Computed values

Task: estimate the PBEsol result for the hexagonal ScPdP (10-10) surface (P-62m, hexagonal) (d_slab = 17.0 Å).
Answer: γ_surf 1.88 J/m2

Q: What does PET-OMat-S+D3(BJ) (machine-learned potential) give for monoclinic Rb2Pt4SeS5 (Cm, monoclinic)?
A: The arithmetic mean of the Voigt and Reuss shear moduli is 16.70 GPa, the Young's modulus E in the Hill approximation is 42.76 GPa, the maximum zone-centre phonon frequency ω_max of the modelled cell is 344.4 cm^-1, the excess enthalpy over a mechanical mixture of R-3m RbPt2Se3 and R-3m RbPt2S3 is 2.321 meV atom⁻¹, the Poisson's ratio (Voigt–Reuss–Hill average) is 0.280 and the polycrystalline longitudinal sound velocity is 2.821 km/s.

Task: estimate the HSE06 result for the Heusler HfPd2Sn (110) surface (Fm-3m, cubic) (d_slab = 11.5 Å).
Answer: work function Φ 4.30 eV

Q: What does HSE06 give for the orthorhombic PbHg4Se5 (100) surface (Imm2, orthorhombic) (d_slab = 6.6 Å)?
A: The calculated Eg (direct) is 1.493 eV.

Task: estimate the HSE06+D3 result for a 2D sheet of monoclinic In8TeS2Se5 (Pm, monoclinic) (number of layers: 1) (remark: doubtful).
Answer: conduction band minimum below the vacuum level 4.00 eV

Task: estimate the r2SCAN result for a neutral O vacancy (next to 1 Fe and 1 Ti) in Sr3TiFe2O9 (P-3m1) (45-atom cell, from the pure elements).
Answer: energy of formation 1.75 eV

Task: estimate the r2SCAN result for tetragonal HfSe (I4_1md, tetragonal).
Answer: mean atomic volume 19.4 Å3/atom

Task: estimate the HSE06 result for a neutral V_Sc center (next to 4 Ga and 4 Zn) in tetragonal Sc3Zn2Ga (P4/mmm, tetragonal) (24-atom simulation cell, with respect to the elemental phases) (remark: doubtful: it includes the strain energy of another functional's geometry).
Answer: energy of formation 2.05 eV

Q: What does SevenNet-0 (machine-learned potential) give for Ga3Al2NP4 (Cm)?
A: The arithmetic mean of the Voigt and Reuss shear moduli is 31.77 GPa, the Young's modulus E in the Hill approximation is 83.79 GPa, the Poisson's ratio (Voigt–Reuss–Hill average) is 0.319, the estimated Vickers hardness (empirical correlation) is 4.797 GPa, the polycrystalline longitudinal sound velocity is 5.825 km/s and the polycrystalline shear wave velocity is 3.004 km/s.

Q: What does HSE06 give for a Mo_Sr center in monoclinic SrAl4O7 (C2/c, monoclinic) (1/4 substitution)?
A: The calculated largest gap near EF is 3.398 eV, the calculated energy of the lowest unoccupied state relative to the highest occupied state is 3.398 eV, the net magnetic moment of the simulation cell (spin only) is 4 μB and the maximum spin magnetic moment on a single atom is 2.631 μB.
In the lab, SrAl4O7 (C2/c) shows an optical gap of 5.11 eV (powder, doped with 15% Dy3+, combustion synthesis, UV absorption).

Task: estimate the rVV10 result for a Br_S center (site 3 of 5) in trigonal Zr2Sn3S5Se5 (P3m1, trigonal) (1/15 substitution) (remark: doubtful: the moment doesn't fit the electron count, so bands are partly filled on this k-mesh).
Answer: calculated largest gap near EF 0.207 eV and calculated energy of the lowest unoccupied state relative to the highest occupied state 0.000 eV

Task: estimate the LDA result for the orthorhombic Au3Sb2 (010) surface (Ibam, orthorhombic) (d_slab = 22.7 Å).
Answer: work function Φ 4.77 eV

Q: What does HSE12s give for the hexagonal Ta4C2SbAs (11-20) surface (P-6m2, hexagonal) (d_slab = 8.3 Å) (remark: doubtful: it includes the strain energy of another functional's geometry)?
A: The γ_surf is 2.31 J/m2.

Task: estimate the r2SCAN result for tetragonal TiV2Ir (P4_2/mmc, tetragonal).
Answer: lattice parameter a 4.810 Å and lattice constant c 4.870 Å

Q: What does r2SCAN give for a neutral V_Pd center in trigonal HfPd2P2 (P-3m1, trigonal) (simulation box of 30 atoms)?
A: The mean outward relaxation of the nearest neighbours around the defect is -0.096 Å and the maximum change in position of a host atom is 0.119 Å.

Q: What does r2SCAN give for Sc4RuIr3 (I4/mmm)?
A: The lattice parameter a is 4.524 Å and the lattice constant c is 12.85 Å.

Task: estimate the vdW-DF result for B2 NiAl.
Answer: DOS within ~0.4 eV of EF 0.439 states/eV per atom

Task: estimate the r2SCAN result for a neutral O_i center in monoclinic Sr5Ca2 (C2/m, monoclinic) (simulation box of 28 atoms).
Answer: maximum change in position of a host atom 0.314 Å

Q: What does MACE-MPA-0 (machine-learned potential) give for rhombohedral Sr4Pb4S4Te3Se (R3m, rhombohedral)?
A: The mean atomic volume is 31.5 Å3/atom.

Task: estimate the r2SCAN result for Hg substituting for Zn in ZnSn2 (Fm-3m) (1 in 8) (remark: doubtful).
Answer: DOS within ~0.4 eV of EF 0.324 states/eV per atom

Q: What does HISS give for a neutral Ta-on-Co antisite in a sheet of PdCo2Ta4Se12 (38-atom cell) (remark: doubtful: the k-mesh, or the interpolation on it, may be too coarse)?
A: The work function Φ is 5.13 eV.

Q: What does MACE-MPA-0 (machine-learned potential) give for a Mn_Cu center in tetragonal UCu4Al8 (I4/mmm, tetragonal) (1/8 substitution)?
A: The substitutional energy is -0.30 eV.

Q: What does MS1 give for a Fe_Ir center in tetragonal Sr2IrCoSi2 (P-4m2, tetragonal) (1/4 substitution) (remark: doubtful: it includes the strain energy of another functional's geometry)?
A: The substitutional energy is 1.45 eV.

Q: What does BEEF-vdW give for W substituting for V in AlB2-type VB2 (P6/mmm) (1 in 8)?
A: The DOS within ~0.4 eV of EF is 0.417 states/eV per atom.